DFT results

Formula, System, Method, Remark, "E_seg^FS (solute on the Ta fracture surface vs. substitutional in bulk Ir, negative if bound) [eV]"
interfacial Si in the Ir(111)/bcc-Ta(110) coincidence-lattice supercell, "one solute atom per 0.77 nm², matched at 6:5 surface cells, rotated by 19.5°, Ta strained by 0.8% and -1.3%", DFT-r2SCAN, "not checked against measurements; an idealized interface, with no sites tried inside the Ta; the conductor would break within itself first", -0.35